Computed values

Task: estimate the HSE06@PBE result for BaAlSiH (space group P3m1) (+3% biaxial strain in the (10-10) plane).
Answer: theoretical smallest direct gap 1.523 eV

In the lab, Se (β, P21/c) at ambient pressure shows a band gap of 1.74 eV.
Q: What does rSCAN give for Se (space group P3221) (at 4 GPa)?
A: The theoretical smallest direct gap is 0.285 eV.